First-principles data

Task: estimate the MACE-MPA-0 (machine-learned potential) result for SnGe [Imm2] (-1% uniaxial strain along [010]).
Answer: average volume per atom 29 Å^3/atom